PET-OMat-S (machine-learned potential) predicts that stannite Ag2CoSnS4 (remark: not the ground state; without LO-TO splitting) has a highest phonon wavenumber at q = 0 (without LO–TO splitting) of 292 cm^-1.
r²SCAN predicts that SrSe4 (C2/c) (remark: without LO-TO splitting) has a highest phonon wavenumber at q = 0 (without LO–TO splitting) of 235 cm^-1.
r²SCAN predicts that Ta2InC (R3m) (remark: without LO-TO splitting) has a highest phonon wavenumber at q = 0 (without LO–TO splitting) of 651 cm^-1.
HSEsol gives Ta3Pd (Cmmm) (remark: without LO-TO splitting) a highest phonon wavenumber at q = 0 (without LO–TO splitting) of 185 cm^-1.